First-principles data

amorphous In-Ga-Zn oxide (In:Ga:Zn = 3:2:1), O atom (neighbours Ga at 1.89 Å (which has 3 O), Zn at 1.93 Å (4 O), In at 2.11 Å (5 O); 3.18 Å from the defect) at an O vacancy (charge 0; the missing O was bonded to 2 In, 1 Ga and 1 Zn; nearest metals Zn at 1.7 Å, Ga at 1.7 Å, In at 2.6 Å, In at 3.0 Å and In at 3.7 Å), 1 eV broadening, energy scale calibrated to ZnO's measured peak by LAK with a full core hole on r²SCAN geometries (remark: not checked against measurements; a learned potential made the glass) -> peak cross-section of the O K-edge absorption (1st of 5 peaks) 0.70 Mb, peak cross-section of the O K-edge absorption (2nd of 5 peaks) 0.67 Mb, peak cross-section of the O K-edge absorption (3rd of 5 peaks) 0.68 Mb, peak cross-section of the O K-edge absorption (4th of 5 peaks) 0.69 Mb, peak cross-section of the O K-edge absorption (5th of 5 peaks) 0.43 Mb